Calculated properties

compound  case  method  remark  result
the reaction Mo((CH3)3CN)2Cl2* → Mo((CH3)3CN)Cl2* + (CH3)3CN* on Mo(110) precovered with 3.4 C2H5 per nm²  1.75 nm² cell  harmonic transition-state theory on optB88-vdW//rev-vdW-DF2  the same calculation in rev-vdW-DF2 missed its lab check on clean surfaces' barriers; may be too fast, as any rise to the separated fragments isn't counted  log10 of the reactive sticking probability at 300 °C, assuming no blocking by the layer 0.0
reaction Ru(cymene)(tmm)* → Ru(cyclo[C(CH(CH3)2)CHCHC(CH2)CHCH])(tmm)* + H* on Ru(0001) precovered with 1.9 tmm per nm²  1.59 nm² cell, cymene: p-cymene, tmm: trimethylenemethane  harmonic transition-state theory on rev-vdW-DF2  this method missed its lab check on clean surfaces' barriers; the barrier may be too high, as the path starts above the reactants' lowest state; any barrier to entering the layer is left out; may be too fast, as any rise to the separated fragments isn't counted  log10 of the reactive sticking probability at 300 °C, assuming no blocking by the layer -2.4
the reaction Si3H8* → SiH3SiH2SiH2* + H* on Ru/Si-terminated CsCl-type RuSi(110) precovered with 12.3 F per nm²  0.97 nm² cell  harmonic transition-state theory on optB88-vdW//rev-vdW-DF2  the same calculation in rev-vdW-DF2 missed its lab check on clean surfaces' barriers; the layer has a lower arrangement that the search missed; the surface itself rearranges; counts from the reactant's rearranged layer; may include a further rebuilding of the surface  log10 of the reactive sticking probability at 300 °C, assuming no blocking by the layer -0.3
reaction Rh(CH2CHCHCH2)(Cp)* → Rh(CH2CHCCH2)(Cp)* + H* on Rh(211) precovered with 1.7 (Cp) per nm²  periodic surface cell of 1.78 square nanometres  harmonic transition-state theory on RPBE//rev-vdW-DF2  the layer rearranges into a higher form than its reference, and a lower one may exist; the search may have missed a lower arrangement of the layer; may be too fast, as any rise to the separated fragments isn't counted  log10 of the reactive sticking probability at 300 °C, assuming no blocking by the layer -17.9
reaction Ti(CH3)Cl3* → Ti(CH2)Cl3* + H* on Al-terminated γ-TiAl(110) precovered with 8.8 Cl per nm²  periodic surface cell of 1.37 square nanometres  harmonic transition-state theory on rev-vdW-DF2  this method missed its lab check on clean surfaces' barriers; the layer has a lower arrangement that the search missed; the surface itself rearranges; counts from the reactant's rearranged layer; the search may have missed a lower arrangement of the layer; may include a further rebuilding of the surface; the layer is metastable; may be too fast, as any rise to the separated fragments isn't counted  log10 of the reactive sticking probability at 300 °C, assuming no blocking by the layer -11.0
scission of Mo(PF₃)₆* into Mo(PF₃)₅* and PF₃* on Si-terminated MoSi₂ (112) in its tetragonal form, precovered with 1.2 N(CH₃)₂ per nm²  periodic surface cell of 1.65 square nanometres  harmonic transition-state theory on RPBE//rev-vdW-DF2  may be too fast, as any rise to the separated fragments isn't counted  log10 of the reactive sticking probability at 300 °C, assuming no blocking by the layer -21.9
reaction SiH2I2* → SiHI2* + H* on Si-terminated IrSi(011) (axes b < a < c) precovered with 4.4 PF3 per nm²  periodic surface cell of 1.57 square nanometres  harmonic transition-state theory on RPBE//rev-vdW-DF2  the barrier may be too low, as DFT didn't follow the whole path  log10 of the reactive sticking probability at 300 °C, assuming no blocking by the layer -28.0
Ir(111) surface step CH₃CH₂OH(a) → CH₃CH₂O(a) + H(a) (1.9 MeCp/nm² preadsorbed)  periodic surface cell of 1.61 square nanometres  harmonic transition-state theory on rev-vdW-DF2  this method missed its lab check on clean surfaces' barriers; any barrier to entering the layer is left out  log10 of the reactive sticking probability at 300 °C, assuming no blocking by the layer -3.0
reaction Ru(tmm)(CO)3* → Ru(tmm)(CO)2* + CO* on Al-terminated RuAl(100) precovered with 14.9 Al per nm²  1.61 nm² cell, tmm: trimethylenemethane  harmonic transition-state theory on r2SCAN+rVV10//rev-vdW-DF2  the same calculation in rev-vdW-DF2 missed its lab check on clean surfaces' barriers; the saddle has no imaginary mode on a rigid slab; the surface itself rearranges; the layer is metastable; may be too fast, as any rise to the separated fragments isn't counted  base-10 logarithm of the reactive sticking coefficient at 300 °C 0.0
the reaction SiH3CH3* → CH3* + SiH3* on Si-terminated PtSi(011) (axes b < a < c) precovered with 6.3 Cl per nm²  1.58 nm² cell  harmonic transition-state theory on rev-vdW-DF2  this method missed its lab check on clean surfaces' barriers; only an estimate, as no saddle converged  log10 of the reactive sticking probability at 300 °C, assuming no blocking by the layer -21.3
Si₂Cl₆* splitting into 2 SiCl₃* on Si-terminated NbSi₂(101̄2) precovered with 13.7 F per nm²  periodic surface cell of 1.53 square nanometres  harmonic transition-state theory on r2SCAN+rVV10//rev-vdW-DF2  the same calculation in rev-vdW-DF2 missed its lab check on clean surfaces' barriers; the barrier may be too high, as the path starts above the reactants' lowest state; the surface itself rearranges; the layer rearranges into a higher form than its reference, and a lower one may exist; may include a further rebuilding of the surface; no saddle, and the path may rise further; may be too fast, as any rise to the separated fragments isn't counted  log10 of the reactive sticking probability at 300 °C, assuming no blocking by the layer -29.2
reaction Al(CH₃)₂Cl* → Al(CH₃)₂* + Cl* on Al-terminated Al₃Ti(110) precovered with 3.6 N(CH₃)₂ per nm²  periodic surface cell of 1.4 square nanometres  harmonic transition-state theory on optB88-vdW//rev-vdW-DF2  the same calculation in rev-vdW-DF2 missed its lab check on clean surfaces' barriers; the layer rearranges into a higher form than its reference, and a lower one may exist; any barrier to entering the layer is left out; may be too fast, as any rise to the separated fragments isn't counted  log10 of the reactive sticking probability at 300 °C, assuming no blocking by the layer -3.9